Calculated properties

Q: What does LAK on r²SCAN geometries give for an O atom (bonded to 3 In and 1 Ga; 2.91 Å from the defect) at an O vacancy holding two H (charge +2; as one H on metal and a hydroxyl; the missing O was bonded to 3 In; nearest metals In at 1.8 Å, In at 2.2 Å, In at 2.3 Å, In at 3.7 Å and In at 3.7 Å) in a-InGaO (In:Ga = 3:1) (remark: such values missed their lab check; a learned potential made the glass)?
A: The ¹⁷O quadrupolar coupling constant C_Q is 3.02 MHz.

Q: What does ωB97M-V//ωB97X-D3(BJ) give for gaseous CuCp(CO) (name: carbonyl(cyclopentadienyl)copper) (remark: not checked against measurements)?
A: The vertical ionization potential is 8.02 eV and the ionization energy (adiabatic) is 7.78 eV.

Q: What does LDA give for layered hexagonal (held flat) AlN with Hf on 12.5% of the cation sites and compensating vacancies on 4.17% of the cation sites (stress-free, one quasi-random Al40Hf6N48 cell) (remark: not checked against measurements)?
A: The energy relative to the wurtzite-type (B4) structure is 100.2 meV per formula unit.

Task: estimate the r²SCAN-D4//ωB97X-D3(BJ) result for the process e⁻ + AlCl(OSiH3) → AlCl + SiH3O⁻ (dissociative attachment, gas phase) (remark: not checked against measurements).
Answer: thermodynamic energy threshold E_thr at 0 K 0.74 eV

Task: estimate the HSE06-D3(BJ)//r²SCAN+rVV10 result for the reaction O-H* + SiHCl3 → O-SiHCl2* + HCl (first ligand exchange) on α-cristobalite SiO2(101) with 4.9 single silanols per nm² (1.63 nm² cell) (remark: not checked against measurements).
Answer: binding energy before reaction (negative if bound) -0.54 eV, E_rxn (separated products vs. separated reactants) -0.48 eV, reaction energy from separated reactants to adsorbed products, before desorption -0.88 eV and product desorption energy 0.41 eV

Task: estimate the CCSD(T)//ωB97X-D3(BJ) result for the gas-phase dissociative ionization e⁻ + AsMe → As⁺ + CH3 + 2 e⁻ (remark: not checked against measurements; an atom's spin-orbit lowering may be too small).
Answer: thermodynamic energy threshold E_thr at 0 K 12.05 eV

Q: What does RPBE//r²SCAN+rVV10 give for the etch step *InF4 + *O + HF(g) + HF(g) → *InF4-F + *O-H + HF(g) (HF splitting its H-F bond over InF4 and O, with a second HF as the proton's relay) on fluorinated In2O3(111) surface of the bixbyite phase at a F coverage of 10.1 nm⁻² (surface unit cell of 1.78 nm²) (remark: not checked against measurements; the surface has many forms, and lower ones may exist)?
A: The reaction energy at infinite separation of both reactants and products is -0.21 eV, the reaction energy from the separated reactants to the adsorbed products, before desorption is -0.76 eV and the E_des of the gaseous product is 0.54 eV.

Task: estimate the harmonic transition-state theory on rev-vdW-DF2 result for the surface reaction SiCl2N(C(CH3)(NCH3))(CH3)(ads) → Me-amd(ads) + SiCl2(ads) on RhSi(011) (MnP structure, Si termination, b < a < c) (Me-amd: N,N'-dimethylacetamidinate) (remark: this method missed its lab check on barriers).
Answer: log10 of the forward rate coefficient in s⁻¹ at 200 °C 7.1, log10 of the forward rate coefficient in s⁻¹ at 300 °C 8.0, log10 of the forward rate coefficient in s⁻¹ at 400 °C 8.7 and log10 of the site-normalized backward rate constant in s⁻¹ at unit coverages, 300 °C 6.6

Task: estimate the DLPNO-CCSD(T)/CBS//B3LYP-D4 plus ωB97M-V/SMD solvation result for Ge-Ge bond cleavage by HF in the germanium cluster model GeH2(GeH3)-GeH3 in water (with 3 extra water molecules treated explicitly, 1 mol L⁻¹ etchant, direct pathway involving no adduct) (remark: this method missed its lab check).
Answer: Gibbs free energy of association of the separated reactants into the reactant complex at 25 °C 27.2 kJ mol⁻¹, Gibbs energy of activation Δ‡G at 25 °C referenced to the separated reactants (Ge–F bond making, Ge–Ge bond breaking, 4 hydrogen transfers) 179.1 kJ mol⁻¹ and Gibbs free energy change from the separated reactants to the product complex at 25 °C 41.9 kJ mol⁻¹

Q: What does DD-r²SCAN give for a vacancy of Hf next to interstitial H in HfSiO4 (space group I41/amd) (in its lowest form at each charge) (remark: not checked against measurements)?
A: The charge-state -3 relaxation volume, Fermi level pinned to the valence band edge is 8.8 Å3, the defect relaxation volume in charge state -3 at E_F = E_CBM is -2.9 Å3, the strain derivative of the defect formation energy, dE_f/dε, for biaxial tension in the (001) plane, q = -3, E_F at the VBM is -97 meV/%, the dE_f/dε for uniaxial stress ∥ [100] (ε > 0 in tension, q = -3, E_F = E_VBM, min. over orientations) is -53 meV/% and the maximum strain derivative of the defect formation energy over orientations, uniaxial tension along [100], charge state -3, Fermi level at the VBM is -39 meV/%.

Task: estimate the HISS result for a near-interface H interstitial at Al2O3 on Al0.25Ga0.75N(0001) (2.4 Å inside the amorphous Al2O3 from interface 1, where it meets the Ga face (0001) of Al0.25Ga0.75N, charge +1 geometry bonded to 1 O, charge -1 geometry bonded to 3 Al) (remark: one site in one model; its depth differs with its charge; the same calculation in HSE06 missed its lab check).
Answer: spacing of the (q/q−1) and (q+1/q) charge transition levels, U_eff = ε(q/q−1) − ε(q+1/q), at q = 0 -3.61 eV

Q: What does ωB97M-V//PBE0-D3(BJ) in PySCF give for the gas-phase reaction Mg(OMe)2 → Mg(OMe) + OMe (remark: not checked against measurements)?
A: The BDE_298 is 390.9 kJ mol⁻¹.

Q: What does DD-r²SCAN give for a vacancy–hydrogen defect pair (v_O–H_i) in hexagonal GeO2 (ground-state configuration in each charge state) (remark: not checked against measurements)?
A: The P_min (q = -1, E_F at VBM), lowest principal value of the elastic dipole tensor P_ij (P > 0 for expansion) is -8.6 eV, the elastic dipole tensor, middle principal component, q = -1, E_F at VBM, positive if the defect expands the lattice is -1.3 eV and the maximum principal elastic dipole, charge -1, E_F − E_VBM = 0 (positive for expansion) is -0.3 eV.

Task: estimate the LAK on r²SCAN geometries result for a Ga atom (bonded to 4 O; 3.95 Å from the defect) at an O vacancy holding two H (charge +2; as one H on metal and a hydroxyl; the missing O was bonded to 2 In and 1 Ga; nearest metals Ga at 1.9 Å, In at 2.0 Å, In at 2.3 Å, Ga at 3.3 Å and Zn at 3.6 Å) in amorphous InGaZnO4 (cooled at 3 K/ps) (remark: such values missed their lab check; a learned potential made the glass).
Answer: ⁷¹Ga quadrupolar coupling constant C_Q -13.5 MHz

Task: estimate the binary-encounter-Bethe (BEB) theory on Hartree-Fock orbitals with an ωB97M-V threshold result for gaseous Mo(EtCp)H2 (name: (ethylcyclopentadienyl)dihydridomolybdenum) (remark: not checked against measurements; Hartree-Fock's electronic state may differ from DFT's).
Answer: Maxwellian electron-impact ionization rate coefficient at T_e = 2 eV 8.5e-16 m³/s, Maxwellian electron-impact ionization rate coefficient at T_e = 3 eV 5.7e-15 m³/s, Maxwellian electron-impact ionization rate coefficient at T_e = 5 eV 3.2e-14 m³/s and Maxwellian electron-impact ionization rate coefficient at T_e = 10 eV 1.6e-13 m³/s

Task: estimate the RPBE//rev-vdW-DF2 result for the surface reaction CH2CHCCH2(ads) + O(ads) → CH2CHCCH(ads) + OH(ads) on Mo(110) (remark: a lower path, on which other bonds change too, may exist).
Answer: activation barrier with respect to the separately adsorbed reactants 1.63 eV

Task: estimate the HSE06+rVV10 on r²SCAN+rVV10 geometries result for one Re atom on free-standing graphene with a trivacancy (remark: the same calculation in r2SCAN+rVV10 missed its lab check).
Answer: most favorable site energy, adatom on the perfect sheet as reference -9.31 eV and relative energy of the pass-through transition state (zero: adatom on pristine sheet) -9.18 eV

Task: estimate the CCSD(T)//ωB97X-D3(BJ) result for the gas-phase bond fission of ReO2Br yielding ReOBr + O (remark: not checked against measurements; some of this molecule's thresholds have a large triples correction).
Answer: ΔE_diss(0 K) 6.86 eV

Task: estimate the PBEsol result for w-GaN:B with B at 12.5% of cation sites (single-domain, fully relaxed Ga42B6N48 supercell, one special quasi-random structure) (remark: not checked against measurements).
Answer: stiffness coefficient C11 372 GPa, stiffness coefficient C12 134 GPa, stiffness coefficient C13 101 GPa, stiffness coefficient C33 402 GPa and stiffness coefficient C44 101 GPa

Q: What does r²SCAN+rVV10 give for the reaction BH3(g) → BH2* + H* (dissociative adsorption) at the two atoms of one dimer (bare Ge and bare Ge) on clean Ge(001)-(2×1) under −1.5% biaxial strain (surface cell area 2.48 nm²) (remark: not checked against measurements)?
A: The binding energy before reaction (negative if bound) is -1.46 eV.

Q: What does ωB97M-V//ωB97X-D3(BJ) give for the gas-phase dissociation SiMe(vinyl)⁻ → Si(vinyl) + CH3⁻ (remark: not checked against measurements)?
A: The D(0 K) is 3.79 eV.

Q: What does HSE06 on r²SCAN+rVV10 geometries give for a free-standing (010) film of 6 cation layers cut from polar orthorhombic (Pca21) HfO2 (polar axis c, with 2 H2O taken up on each face per 26 Å² cell) (remark: the same calculation in r2SCAN+rVV10 missed its lab check)?
A: The surface energy (mean of both faces, relative to the crystal and free H2O at 0 K) is -0.07 J/m2 and the E_ads per H2O on the clean slab (negative if exothermic) is -1.642 eV.

Q: What does RPBE//rev-vdW-DF2 give for loss of one Cl atom from adsorbed AlH2Cl to the surface, forming AlH2* and Cl*, on Al-terminated Al3Ti(110)?
A: The energy barrier for the surface reaction from the adsorbed initial state is 0.38 eV and the E_a,app (from the gas-phase reactant) is -1.04 eV.

Q: What does ωB97X-D3(BJ) give for gaseous CoH2Cl⁻ (quartet, anion of: chlorodihydridocobalt)?
A: The zero-point energy is 0.271 eV.

Task: estimate the scalar-relativistic PBE0 result for the H–Ni pair (neutral atoms, isolated) (state: lowest found, energy reference: free atoms) (remark: not checked against measurements).
Answer: interaction energy at a separation of 0.05 Å 5570.3 eV, interaction energy at a separation of 0.07 Å 3514.2 eV, interaction energy at a separation of 0.1 Å 2073.8 eV, interaction energy at a separation of 0.125 Å 1459.4 eV, interaction energy at a separation of 0.15 Å 1077.9 eV and interaction energy at a separation of 0.2 Å 636.4 eV

Q: What does RPBE ΔSCF on r²SCAN+rVV10 geometries give for a C atom (bonded to H, 2 C and Zr; one of 5 alike) of intact adsorbed ZrCp(NMe2)3 on clean Si-Co-Si trilayer-terminated CoSi2(111) (at a coverage of 0.91/nm²) (remark: its lab check passed, but had no case like this; the hole is probably overscreened in this small cell; a charge-transfer final state, so the main line may lie higher)?
A: The C 1s XPS peak position on a Fermi-referenced binding-energy scale calibrated with one measured line is 284.99 eV.

Task: estimate the HSE06 result for C on O's site near the interface of amorphous Al2O3 on amorphous InGaZnO4 (2.8 Å into the amorphous InGaZnO4 from interface 1) (remark: one site in one model; shallow levels aren't counted; includes a wider rearrangement of the stack).
Answer: only stable charge state within the gap of amorphous InGaZnO4 4 e

Task: estimate the PBE0-D3(BJ)//ωB97X-D3(BJ) result for the gas-phase dissociation BBr3(NCMe) → BBr2(NCMe) + Br (NCMe: acetonitrile) (remark: not checked against measurements).
Answer: ΔE_diss(0 K) 2.80 eV

Q: What does HSE06 on r²SCAN+rVV10 geometries give for wurtzite GaN co-doped with Ca (16.7% of cation sites) and Ti (16.7% of cation sites) (unstressed, one Ga32Ca8Ti8N48 SQS, +P to −P along the lowest unconstrained path located, 48 f.u. switched) (remark: not checked against measurements)?
A: The activation barrier for ferroelectric switching is 67.2 meV per formula unit.

Q: What does r²SCAN+rVV10 with PBEsol's Born charges and ε∞ give for rutile TiO2 with 1 Pb for Ti and 1 O vacancy in 12 formula units (lowest arrangement found, stress-free, space group Pm, the ideal rutile cell's axes a ≤ b, single domain at 0 K and fixed strain) (remark: this method missed its lab check; the rutile cell is partly reconstructed; the rutile cell can't hold a distortion that may lower it; the cell is polar, so this may be a frozen ferroelectric's response; undoped rutile TiO2 comes out much too soft)?
A: The average static dielectric constant is 108, the static dielectric constant ε_0 in the a direction is 78.6, the static κ along the b axis is 78.6 and the static dielectric constant along c is 166.

Q: What does r2SCAN give for a single N-for-O substitution in an amorphous oxide with cation composition In:Ga:Zn = 2:1:1 (charge +1, as N bonded to an O, with O bonded to In at 2.11 Å, In at 2.37 Å, and N bonded to In at 2.14 Å, In at 2.17 Å, In at 2.21 Å) (remark: a learned potential made the glass)?
A: The O–N bond distance is 1.500 angstrom, the harmonic wavenumber of the highest localised defect vibration (host immobilised) is 774 1/cm, the Bader charge on that O atom is -0.87 e and the Bader charge on that N atom is -0.86 e.

Task: estimate the r²SCAN+rVV10 result for w-AlN:La with La at 16.7% of cation sites ((0001)-oriented film at +3% epitaxial strain, biaxial, one Al40La8N48 special quasirandom structure, uniform switching through the hexagonal layered (h-BN-type) phase).
Answer: average anion displacement relative to the cations 1.109 angstrom and effective charge of an anion over its travel -3.04 e